{"formula": "(010) Ag₂CdSiSSe₃ surface", "sg": "Cm, no. 8", "case": "t_film = 12.2 Å", "xc": "HSE06", "computed band gap [eV]": 1.96}
{"formula": "ordered Sn₀.₆Si₀.₄", "sg": "Imm2, no. 44", "xc": "PET-OMAD-S (machine-learned potential)", "bulk modulus K [GPa]": 53}
{"formula": "BaMgAu", "sg": "P-62m", "case": "(10-10) surface, 14.0 Å film", "xc": "r2SCAN", "mean nearest-neighbour (NN) spacing [angstrom]": 3.035, "extent of the slab's atomic coordinates along the surface normal [angstrom]": 13.35, "separation of the closest pair of atoms [angstrom]": 2.801}
{"formula": "(101̄1) W₆Ag surface", "sg": "R3̄, no. 148", "case": "t_film = 7.8 Å", "xc": "r2SCAN+rVV10", "surface energy γ [J/m^2]": 3.66}
{"formula": "(100) BaPdInSn₂ surface", "sg": "I4mm, no. 107", "case": "t_film = 9.7 Å", "xc": "HSE06", "electronic density of states near the Fermi level (within about 0.2 eV) [states/eV per atom]": 0.444}
{"formula": "In₂Al₄N₅As", "sg": "P3m1, no. 156", "case": "neutral In vacancy defect (site 1 of 2), 48-atom supercell", "xc": "BEEF-vdW", "remark": "doubtful: the moment doesn't fit the electron count, so bands are partly filled on this k-mesh", "total magnetic moment per cell [μB]": 1.243, "largest atomic spin magnetic moment [μB]": 0.299}
{"formula": "AlNbO4", "sg": "C2/c", "expt.": "AlNbO4 (C2/m): static permittivity 12 (ceramic, microwave frequency)", "xc": "PBEsol", "ε(0)": 28.4}
{"formula": "WRh₂", "sg": "Fmmm, no. 69", "xc": "PBEsol+DMFT", "maximum long-time d-shell magnetic moment in the paramagnetic phase [μB]": 0.000, "largest instantaneous d-shell magnetic moment [μB]": 1.269, "effective mass enhancement": 1.098}
{"formula": "Ge5Si5C2", "sg": "P1", "case": "neutral Ge vacancy (site 4 of 5), 24-atom cell", "xc": "r2SCAN", "average outward displacement of the defect's nearest neighbors [angstrom]": -0.237, "maximum host-atom displacement [angstrom]": 0.883}
{"formula": "(110) RuIr₅Ga₄ surface", "sg": "P4/mmm, no. 123", "case": "t_film = 8.0 Å", "xc": "SevenNet-l3i5 (machine-learned potential)", "surface energy γ [J/m^2]": 1.66}
{"formula": "Sc₄ZnPt₇", "sg": "C2, no. 5", "case": "large pair separation", "xc": "r2SCAN", "electronic density of states near the Fermi level (within about 0.4 eV) [states/eV per atom]": 0.315}
{"formula": "PbVO₃", "sg": "P4mm, no. 99", "case": "substitutional N on the O site (1-fold site), N doping level: 8.33%", "xc": "TPSS", "electronic density of states near the Fermi level (within about 0.4 eV) [states/eV per atom]": 0.201, "electron spin polarization in an energy window around EF [%]": 74.86, "total magnetic moment per cell [μB]": 3.012, "largest atomic spin magnetic moment [μB]": 0.944}
{"formula": "ScIrBi", "sg": "F4̄3m, no. 216", "xc": "PBEsol", "ΔHf [eV atom⁻¹]": -0.60}
{"formula": "LiSnPbCl₅", "sg": "P1, no. 1", "xc": "PBEsol", "remark": "doubtful", "harmonic average of the effective mass of holes over crystal directions [mₑ]": 1.255}
{"formula": "ordered Ta₂W₀.₅Mo₂.₅", "sg": "P4/mmm, no. 123", "xc": "MACE-MPA-0 (machine-learned potential)", "ΔHf [eV atom⁻¹]": -0.17}
{"formula": "(101) HfVAu₄ surface", "sg": "P4/mmm, no. 123", "case": "t_film = 6.4 Å", "xc": "PBEsol", "magnetic moment [μ_B/atom]": 0.00}
{"formula": "CaRu₂C₂", "sg": "I4/mmm, no. 139", "xc": "HISS+SOC", "computed band gap [eV]": 0.00}
{"formula": "Cd3Hg2ZnTe6", "sg": "P1", "case": "neutral Te vacancy (site 1 of 6), 36-atom cell", "xc": "PBEsol", "average outward displacement of the defect's nearest neighbors [angstrom]": -0.241, "maximum host-atom displacement [angstrom]": 1.128}
{"formula": "D022 VAl₃", "case": "substitutional Ir on the vanadium site, on 1 of 9 sublattice sites", "xc": "HSE06", "electronic density of states near the Fermi level (within about 0.4 eV) [states/eV per atom]": 0.159}
{"formula": "(110) MnFe₂CoNi₂ surface", "sg": "P4mm, no. 99", "case": "t_film = 6.9 Å", "xc": "HSE06", "magnetic moment [μ_B/atom]": 2.26}
{"formula": "(100) SrMg₂PtSi surface", "sg": "I4mm, no. 107", "case": "t_film = 11.0 Å", "xc": "r2SCAN+D3(BJ)", "computed band gap [eV]": 0.00}
{"formula": "Ba2AgCu", "sg": "R3m", "case": "neutral Ba vacancy (site 1 of 2), 28-atom cell", "xc": "HSE12", "electronic density of states near the Fermi level (within about 0.4 eV) [states/eV per atom]": 0.589}
{"formula": "TaRu₆Al₅", "sg": "Cmmm, no. 65", "case": "neutral Ru vacancy defect (next to 6 Al, 6 Ru and 2 Ta), 36-atom cell, μi = μi(pure element)", "xc": "r2SCAN", "ΔEf [eV]": 2.14}
{"formula": "Li2PdI6", "case": "sheet", "xc": "r2SCAN", "E_vac − E_VBM [eV]": 6.46}
{"formula": "RuB", "case": "film with its surfaces parallel to the (112̄0) planes, around 7 Å in thickness", "xc": "r2SCAN", "workfunction [eV]": 4.25}
{"formula": "Li4Mn2Br7Cl", "sg": "P1", "case": "close pair", "xc": "PBEsol", "total magnetic moment per cell [μB]": 20, "largest atomic spin magnetic moment [μB]": 4.474, "energy change ΔE on forming the pair from isolated defects [eV]": 0.014}
{"formula": "HfPd2", "sg": "I4/mmm", "xc": "LDA", "electronic density of states near the Fermi level (within about 0.4 eV) [states/eV per atom]": 0.543}
{"formula": "RhTaO₄", "sg": "P2/c, no. 13", "xc": "PBEsol", "CBM effective mass [mₑ]": 0.66}
{"formula": "ordered TaW₀.₅Mo₀.₅C₂", "sg": "P3m1, no. 156", "xc": "optB88-vdW", "electronic density of states near the Fermi level (within about 0.4 eV) [states/eV per atom]": 0.493}
{"formula": "Pb₃SnTe₄", "sg": "Cmmm, no. 65", "xc": "r2SCAN", "computed max. energy gap near EF [eV]": 0.635, "computed E_gap (HOMO-LUMO) [eV]": 0.635}
{"formula": "Mg3Cd3Se4Te2", "sg": "P3m1", "xc": "DD-r2SCANH", "computed max. energy gap near EF [eV]": 1.974, "computed E_gap (HOMO-LUMO) [eV]": 1.974}
{"formula": "W₆Nb₅MoPt₄", "sg": "I4̄2m, no. 121", "xc": "PET-OMAD-S (machine-learned potential)", "remark": "doubtful: it relaxed to a cell whose proportions differ from the given one's by over 8%", "atomic volume [Å3/atom]": 16.0}